Vacancy-assisted diffusion of substitutional Zn on Ca sites in fluorite CaF$_{2}$ (path: the lowest for long-range travel, charge -2) was studied in r2SCAN (remark: a rival form or path lies close; not checked against measurements), where its migration barrier at a hydrostatic volume change of -1.5% equals 1.873 eV, its migration barrier at a hydrostatic volume change of +1.5% equals 1.662 eV, its migration barrier at +2% biaxial strain in the (001) plane in the most favourable orientation equals 1.477 eV, its migration barrier at -1% strain under uniaxial stress along [110] in the most favourable orientation equals 1.727 eV and its migration barrier at +1% strain under uniaxial stress along [110] in the most favourable orientation equals 1.715 eV.